compound  case  theory  remark  intrinsic E$_c$ from the steepest slope of the path (forward) [MV/cm]  intrinsic E$_c$ from the steepest slope of the path (backward) [MV/cm]
polar orthorhombic (Pca21) Hf0.5Zr0.5O2 with Ce on 6.25% of the cation sites  (001) film at 0% biaxial strain, one quasi-random Hf15Zr15Ce2O64 cell, uniform polarization reversal through the tetragonal structure  r2SCAN+rVV10  this method missed its lab check; real films switch at far lower fields  12.2  11.8
polar orthorhombic Hf$_{0.5}$Zr$_{0.5}$O$_2$ (space group 29) with cation-site Gd at 6.25% and compensating O vacancies on 1.56% of the O sublattice  Hf$_{15}$Zr$_{15}$Gd$_2$O$_{63}$ SQS (one configuration), (001) film strained biaxially by -3%, collective polarization reversal, anions crossing the cation planes, Pbcm-mediated  DFT (LDA)  the same calculation in r2SCAN+rVV10 missed its lab check; real films switch at far lower fields  19.1  20.0
w-AlN:La with La at 16.7% of cation sites  uniform switching path through layered-hexagonal, (0001) film, ε$_{biax}$ = +3%, one quasirandom Al$_{40}$La$_8$N$_{48}$ cell  DFT (LDA)  the same calculation in r2SCAN+rVV10 missed its lab check; real films switch at far lower fields  23.2  22.4
w-Al$_{0.67}$Sc$_{0.33}$N:B with B at 4.17% of cation sites  zero stress, one Al$_{30}$Sc$_{16}$B$_2$N$_{48}$ SQS supercell, coherent switching path through the planar layered-hexagonal structure  DFT-r2SCAN  the same calculation in r2SCAN+rVV10 missed its lab check; real films switch at far lower fields  17.4  16.6
polar orthorhombic HfO$_2$ (space group 29) with cation-site In at 18.8% and compensating O vacancies on 4.69% of the O sublattice  σ = 0, one Hf$_{26}$In$_6$O$_{61}$ SQS supercell, coherent polarization reversal with polar/spacer layer exchange  DFT (LDA)  the same calculation in r2SCAN+rVV10 missed its lab check; real films switch at far lower fields  8.3  3.4
w-ZnO:Ca with Ca at 4.17% of cation sites  zero stress, one Zn$_{46}$Ca$_2$O$_{48}$ SQS supercell, coherent switching path through the planar layered-hexagonal structure  DFT (LDA)  the same calculation in r2SCAN+rVV10 missed its lab check; real films switch at far lower fields  18.7  18.8
ZrO$_2$:Ti (Pca2₁, Ti on 12.5% of cation sites)  0 GPa, one Zr$_{28}$Ti$_4$O$_{64}$ quasirandom supercell, spatially uniform +P to −P switching, cross-plane oxygen motion through Pbcm  r2SCAN+rVV10  this method missed its lab check; real films switch at far lower fields  11.5  11.5
polar orthorhombic (Pca21) Hf0.5Zr0.5O2 with Mg on 6.25% of the cation sites and compensating vacancies on 3.12% of the O sites  stress-free, one quasi-random Hf15Zr15Mg2O62 cell, uniform polarization reversal with the polar and spacer layers swapping roles  DFT-r2SCAN  the same calculation in r2SCAN+rVV10 missed its lab check; real films switch at far lower fields  9.8  5.7
wurtzite GaN with In on 25% of the cation sites  stress-free, one quasi-random Ga36In12N48 cell, uniform polarization reversal through the layered hexagonal structure  DFT-PBEsol  the same calculation in r2SCAN+rVV10 missed its lab check; real films switch at far lower fields  36.6  36.1
wurtzite AlN with Zn on 8.33% of the cation sites and Si on 8.33% of the cation sites  (0001) film at +1% biaxial strain, one quasi-random Al40Zn4Si4N48 cell, uniform polarization reversal through the layered hexagonal structure  DFT (LDA)  the same calculation in r2SCAN+rVV10 missed its lab check; real films switch at far lower fields  32.8  33.5
Al$_{0.83}$Sc$_{0.17}$N (wurtzite, compensated vacancies, cation sites 4.17% vacant, N sites 4.17% vacant)  zero stress, one Al$_{38}$Sc$_8$N$_{46}$ SQS supercell, coherent switching path through the planar layered-hexagonal structure  DFT-r2SCAN  the same calculation in r2SCAN+rVV10 missed its lab check; real films switch at far lower fields  16.5  17.3
w-Al$_{0.75}$Sc$_{0.25}$N:Y with Y at 16.7% of cation sites  uniform switching path through layered-hexagonal, (0001) film, ε$_{biax}$ = 0%, one quasirandom Al$_{28}$Sc$_{12}$Y$_8$N$_{48}$ cell  DFT-PBEsol  the same calculation in r2SCAN+rVV10 missed its lab check; real films switch at far lower fields  18.7  19.3
polar o-phase HfO$_2$ with Si on 6.25% of cation sites, the dopants occupying neighbouring cation planes one after another, perpendicular to the Pca2_1 c axis  Hf$_{30}$Si$_2$O$_{64}$ cell at zero stress, coherent polarization reversal in which polar layers become spacers and vice versa  DFT-r2SCAN  the same calculation in r2SCAN+rVV10 missed its lab check; another path to the same state is lower; real films switch at far lower fields  10.3  14.3
wurtzite GaN with Y on 16.7% of the cation sites  stress-free, one quasi-random Ga40Y8N48 cell, uniform polarization reversal through the layered hexagonal structure  r2SCAN+rVV10  this method missed its lab check; real films switch at far lower fields  30.8  30.8
polar orthorhombic (Pca21) ZrO$_2$  (001) film, -1% biaxial strain, homogeneous switching via the tetragonal phase  DFT-PBEsol  the same calculation in r2SCAN+rVV10 missed its lab check; real films switch at far lower fields  11.0  10.8
polar orthorhombic HfO$_2$ (space group 29) with cation-site Ca at 3.12% and compensating O vacancies on 1.56% of the O sublattice  Hf$_{31}$CaO$_{63}$ SQS (one configuration), (111) film strained biaxially by 0%, collective polarization reversal, anions crossing the cation planes, Pbcm-mediated  DFT (LDA)  the same calculation in r2SCAN+rVV10 missed its lab check; real films switch at far lower fields  21.7  20.0